DFT results

crystal, system, functional, result
gaseous LaMe3, -, PBE0-D3(BJ), La-C distance (centre to ligand) 2.460 Å; intrinsic atomic orbital charge on the central La 1.25 e; Bader charge on the central La 1.88 e
gaseous LaMe2, name: dimethyllanthanum, ωB97X-D3(BJ), La-C distance (center to ligand) 2.485 Å; C-La-C angle 109 degrees
gaseous LaMe2(OH), name: hydroxodimethyllanthanum, ωB97X-D3(BJ), La-C distance (center to ligand) 2.511 Å; La-O distance 2.165 Å; C-La-C angle 108 degrees; C-La-O angle 111 degrees